Calculated properties

Task: estimate the HSE06 on r²SCAN geometries result for a Ga atom (bonded to 5 O at 1.82 to 2.31 Å) in amorphous gallium-zinc oxide (5:1 Ga:Zn) (quenched, defect-free, sample ID 4) (remark: such values missed their lab check; a learned potential made the glass).
Answer: C_Q (e²qQ/h) of ⁷¹Ga 24.4 MHz

Task: estimate the r²SCAN result for a Ga atom (bonded to 4 O; 3.25 Å from the defect) at an O vacancy holding one H (charge -1; as H on metal; the missing O was bonded to 3 Ga; nearest metals Ga at 1.9 Å, Ga at 2.1 Å, Ga at 2.2 Å, Ga at 3.2 Å and Ga at 3.3 Å) in amorphous indium-gallium oxide (1:5 In:Ga) (remark: such values missed their lab check; a learned potential made the glass; metals trap two of the electrons, and in HSE06 such forms are almost never as stable as charge +1).
Answer: C_Q (e²qQ/h) of ⁷¹Ga -16.9 MHz and electric-field-gradient (EFG) asymmetry η 0.54

Q: What does HSE06 on r²SCAN geometries give for a Ga atom (bonded to 5 O; 3.31 Å from the defect) at an O vacancy (charge +2; the missing O was bonded to 3 Ga; nearest metals Ga at 1.4 Å, Ga at 2.0 Å, Ga at 2.3 Å, Ga at 2.7 Å and Ga at 3.3 Å) in Ga$_{2}$O$_{3}$ (amorphous) (remark: such values missed their lab check; a learned potential made the glass)?
A: The C_Q (e²qQ/h) of ⁷¹Ga is -19.1 MHz.

Q: What does LAK on r²SCAN geometries give for a Ga atom (bonded to 6 O; 3.96 Å from the defect) at an O vacancy holding one H (charge +1; as H on metal; the missing O was bonded to 2 Ga and 1 Zn; nearest metals Ga at 1.7 Å, Zn at 2.2 Å, Ga at 2.9 Å, Ga at 3.0 Å and Zn at 3.3 Å) in amorphous oxide with a metal composition of In:Ga:Zn = 1:2:1 (remark: such values missed their lab check; a learned potential made the glass; includes a lasting rearrangement of the glass)?
A: The C_Q (e²qQ/h) of ⁷¹Ga is 12.4 MHz.

Task: estimate the HSE06 on r²SCAN geometries result for a Ga atom (with a share of the trapped electrons; neighbours O at 1.90, 1.91 and 1.97 Å; nearest metal In at 2.93 Å; 3.04 Å from the defect) at interstitial H (charge -1; as a hydroxyl; nearest metals Ga at 2.4 Å, In at 2.7 Å, Ga at 3.0 Å, Ga at 3.3 Å and Ga at 3.4 Å) in amorphous In-Ga-Zn oxide (In:Ga:Zn = 1:4:1) (remark: such values missed their lab check; a learned potential made the glass; metals trap two of the electrons, and in HSE06 such forms are almost never as stable as charge +1; includes a lasting rearrangement of the glass).
Answer: C_Q (e²qQ/h) of ⁷¹Ga 15.8 MHz and electric-field-gradient (EFG) asymmetry η 0.54

Q: What does r²SCAN give for a Ga atom (bonded to 4 O; 3.97 Å from the defect) at an O vacancy (charge 0; the missing O was bonded to 1 Ga and 3 Zn; nearest metals Ga at 1.4 Å, Zn at 1.7 Å, Zn at 1.7 Å, Zn at 2.3 Å and Zn at 3.3 Å) in amorphous oxide with a metal composition of In:Ga:Zn = 1:1:2 (remark: such values missed their lab check; a learned potential made the glass; the sign means little, as η is near 1)?
A: The C_Q (e²qQ/h) of ⁷¹Ga is 12.7 MHz and the electric-field-gradient (EFG) asymmetry η is 0.94.

Q: What does LAK on r²SCAN geometries give for a Ga atom (bonded to 4 O; 3.91 Å from the defect) at an O vacancy (charge 0; the missing O was bonded to 2 Ga and 2 Zn; nearest metals Zn at 1.5 Å, Ga at 1.5 Å, Zn at 2.3 Å, Ga at 2.3 Å and Ga at 3.5 Å) in amorphous oxide with a metal composition of In:Ga:Zn = 1:3:2 (remark: such values missed their lab check; a learned potential made the glass)?
A: The C_Q (e²qQ/h) of ⁷¹Ga is -3.0 MHz.

Q: What does HSE06 on r²SCAN geometries give for a Ga atom (bonded to 4 O; 3.80 Å from the defect) at interstitial H (charge +1; as a hydroxyl; nearest metals In at 2.7 Å, In at 2.8 Å, In at 3.0 Å, Ga at 3.2 Å and Ga at 3.3 Å) in low-density non-crystalline InGaZnO$_{4}$ (mass density 5.53 g/cm³) (remark: such values missed their lab check; a learned potential made the glass; includes a lasting rearrangement of the glass)?
A: The C_Q (e²qQ/h) of ⁷¹Ga is 15.2 MHz.

Task: estimate the HSE06 on r²SCAN geometries result for a Ga atom (bonded to 4 O; 3.24 Å from the defect) at interstitial H (charge -1; as H on metal; nearest metals Zn at 1.6 Å, Zn at 1.7 Å, Zn at 2.8 Å, Ga at 3.0 Å and Zn at 3.1 Å) in amorphous gallium-zinc oxide (2:1 Ga:Zn) (remark: such values missed their lab check; a learned potential made the glass; usually not the lowest form at this charge).
Answer: C_Q (e²qQ/h) of ⁷¹Ga 18.6 MHz

Q: What does HSE06 on r²SCAN geometries give for a Ga atom (with a share of the trapped electrons; neighbours O at 1.90, 1.92 and 1.96 Å; nearest metal Zn at 2.43 Å; 3.41 Å from the defect) at interstitial H (charge -1; as a hydroxyl; nearest metals Ga at 2.5 Å, Zn at 2.5 Å, In at 3.0 Å, In at 3.0 Å and Ga at 3.0 Å) in amorphous oxide with a metal composition of In:Ga:Zn = 1:3:6 (remark: such values missed their lab check; a learned potential made the glass; it may ionize in a larger cell; metals trap two of the electrons, and in HSE06 such forms are almost never as stable as charge +1; the sign means little, as η is near 1)?
A: The C_Q (e²qQ/h) of ⁷¹Ga is 18.7 MHz and the electric-field-gradient (EFG) asymmetry η is 0.96.

Q: What does HSE06 on r²SCAN geometries give for a Ga atom (bonded to 4 O at 1.81 to 1.87 Å) in amorphous indium-gallium oxide (1:2 In:Ga) (quenched, defect-free, sample ID 8) (remark: such values missed their lab check; a learned potential made the glass)?
A: The C_Q (e²qQ/h) of ⁷¹Ga is 20.9 MHz.

Q: What does HSE06 on r²SCAN geometries give for a Ga atom (bonded to 5 O; to 4 O without the defect; 3.20 Å from the defect) at an O vacancy (charge +2; the missing O was bonded to 2 In, 1 Ga and 1 Zn; nearest metals In at 2.5 Å, Zn at 2.5 Å, In at 2.6 Å, Ga at 3.1 Å and Ga at 3.1 Å) in amorphous oxide with a metal composition of In:Ga:Zn = 3:2:1 (remark: such values missed their lab check; a learned potential made the glass)?
A: The C_Q (e²qQ/h) of ⁷¹Ga is -19.3 MHz.

Task: estimate the HSE06 on r²SCAN geometries result for a Ga atom (neighbours O at 1.83, 1.85 and 1.88 Å; H at 1.63 Å; nearest metal Zn at 2.96 Å; 1.63 Å from the defect) at an O vacancy holding two H (charge +2; as one H on metal and a hydroxyl; the missing O was bonded to 1 In, 1 Ga and 2 Zn; nearest metals Ga at 1.9 Å, Zn at 2.0 Å, In at 2.6 Å, Ga at 3.3 Å and Zn at 3.5 Å) in amorphous oxide with a metal composition of In:Ga:Zn = 1:1:4 (remark: such values missed their lab check; a learned potential made the glass; the structure isn't a minimum in HSE06; the sign means little, as η is near 1).
Answer: C_Q (e²qQ/h) of ⁷¹Ga 8.0 MHz and electric-field-gradient (EFG) asymmetry η 0.98

Task: estimate the LAK on r²SCAN geometries result for a Ga atom (neighbours O at 1.82, 1.87 and 1.89 Å; H at 1.61 Å; nearest metal Ga at 2.75 Å; 1.61 Å from the defect) at an O vacancy holding one H (charge +1; as H on metal; the missing O was bonded to 1 Ga and 3 Zn; nearest metals Ga at 1.8 Å, Zn at 2.1 Å, Zn at 2.6 Å, Zn at 2.8 Å and Ga at 3.2 Å) in amorphous gallium-zinc oxide (1:5 Ga:Zn) (remark: such values missed their lab check; a learned potential made the glass).
Answer: C_Q (e²qQ/h) of ⁷¹Ga 18.1 MHz and electric-field-gradient (EFG) asymmetry η 0.20

Q: What does r²SCAN give for a Ga atom (bonded to 5 O at 1.87 to 2.32 Å) in amorphous gallium-zinc oxide (1:1 Ga:Zn) (quenched, defect-free, sample ID 5) (remark: such values missed their lab check; a learned potential made the glass)?
A: The C_Q (e²qQ/h) of ⁷¹Ga is 12.6 MHz and the electric-field-gradient (EFG) asymmetry η is 0.62.

Task: estimate the HSE06 on r²SCAN geometries result for a Ga atom (bonded to 4 O; 3.25 Å from the defect) at an O vacancy with one H 3.0 Å away (charge -1; as H on metal; the missing O was bonded to 2 Ga and 1 Zn; the metals nearest to the vacant site are Zn at 1.8 Å, In at 2.0 Å, In at 2.5 Å, Ga at 3.3 Å and Ga at 3.5 Å) in amorphous oxide with a metal composition of In:Ga:Zn = 2:3:1 (remark: such values missed their lab check; a learned potential made the glass; metals trap two of the electrons, and in HSE06 such forms are almost never as stable as charge +1; includes a lasting rearrangement of the glass).
Answer: C_Q (e²qQ/h) of ⁷¹Ga 20.6 MHz

Task: estimate the r²SCAN result for a Ga atom (bonded to 4 O; 3.07 Å from the defect) at interstitial H (charge -1; as a hydroxyl; nearest metals Zn at 2.4 Å, Ga at 2.4 Å, Zn at 2.4 Å, Zn at 2.7 Å and Ga at 3.1 Å) in amorphous oxide with a metal composition of In:Ga:Zn = 2:1:3 (remark: such values missed their lab check; a learned potential made the glass; it may ionize in a larger cell; metals trap two of the electrons, and in HSE06 such forms are almost never as stable as charge +1).
Answer: C_Q (e²qQ/h) of ⁷¹Ga 12.1 MHz and electric-field-gradient (EFG) asymmetry η 0.77

Task: estimate the r²SCAN result for a Ga atom (bonded to 4 O; 2.44 Å from the defect) at an O vacancy with one H 4.0 Å away (charge -1; as H on metal; the missing O was bonded to 4 In; the metals nearest to the vacant site are In at 1.7 Å, In at 1.9 Å, In at 2.0 Å, Zn at 3.7 Å and Ga at 3.8 Å) in amorphous In-Ga-Zn oxide (In:Ga:Zn = 4:1:1) (remark: such values missed their lab check; a learned potential made the glass; metals trap two of the electrons, and in HSE06 such forms are almost never as stable as charge +1).
Answer: C_Q (e²qQ/h) of ⁷¹Ga 14.6 MHz and electric-field-gradient (EFG) asymmetry η 0.54

Q: What does LAK on r²SCAN geometries give for a Ga atom (bonded to 4 O and 1 H; to 5 O without the defect; 1.56 Å from the defect) at an O vacancy holding one H (charge -1; as H on metal; the missing O was bonded to 2 In and 1 Ga; nearest metals Ga at 1.6 Å, In at 1.6 Å, In at 2.8 Å, Ga at 3.2 Å and Zn at 3.5 Å) in amorphous oxide with a metal composition of In:Ga:Zn = 2:1:2 (remark: such values missed their lab check; a learned potential made the glass; it may ionize in a larger cell; metals trap two of the electrons, and in HSE06 such forms are almost never as stable as charge +1)?
A: The C_Q (e²qQ/h) of ⁷¹Ga is 15.3 MHz.

Q: What does LAK on r²SCAN geometries give for a Ga atom (bonded to 4 O; 2.34 Å from the defect) at two interstitial H from a split H2 (charge 0; as one H on metal and a hydroxyl; the metals nearest to either H are In at 1.8 Å, Ga at 2.3 Å, In at 2.7 Å, In at 2.7 Å and In at 2.8 Å) in amorphous indium-gallium oxide (1:1 In:Ga) (remark: such values missed their lab check; a learned potential made the glass)?
A: The C_Q (e²qQ/h) of ⁷¹Ga is 21.1 MHz.

Q: What does LAK on r²SCAN geometries give for a Ga atom (bonded to 4 O; 3.00 Å from the defect) at interstitial H (charge +1; as a hydroxyl; nearest metals Zn at 2.4 Å, Zn at 2.4 Å, In at 2.7 Å, In at 2.9 Å and Ga at 3.0 Å) in amorphous oxide with a metal composition of In:Ga:Zn = 3:1:1 (remark: such values missed their lab check; a learned potential made the glass)?
A: The C_Q (e²qQ/h) of ⁷¹Ga is 21.6 MHz.

Q: What does r²SCAN give for a Ga atom (with a share of the trapped electrons; neighbours O at 1.84, 1.88 and 2.14 Å; nearest metal Ga at 2.56 Å; 1.49 Å from the defect) at an O vacancy holding one H (charge -1; as H on metal; the missing O was bonded to 3 Ga; nearest metals Ga at 1.5 Å, Ga at 1.9 Å, Ga at 2.0 Å, Zn at 2.5 Å and Zn at 3.4 Å) in amorphous Ga-Zn oxide (Ga:Zn = 1:2) (remark: such values missed their lab check; a learned potential made the glass; it may ionize in a larger cell; metals trap two of the electrons, and in HSE06 such forms are almost never as stable as charge +1)?
A: The C_Q (e²qQ/h) of ⁷¹Ga is 36.9 MHz and the electric-field-gradient (EFG) asymmetry η is 0.56.